First-principles data

| formula | symmetry | case | theory | average volume per atom [Å^3/atom] |
|---|---|---|---|---|
| SnSi3O8 | C2/m | at 9 GPa | PET-OMAD-S (machine-learned potential) | 8.6 |